Computed values

With DFT (PBE), we obtain for the (11-20) surface of AuInSeTe (R3m) (6.8 Å film) an EA of 4.6 eV.